With HISS+SOC, we obtain for Ta3P5 in Cmcm (+1.5% biaxial strain in the (010) plane) a density of states N(E) averaged over approximately E_F ± 0.4 eV of 0.386 states/eV per atom, a strain-induced change in total energy of 5.441 meV per atom and an average of the two in-plane principal stresses (tension taken as positive) of 2.891 GPa.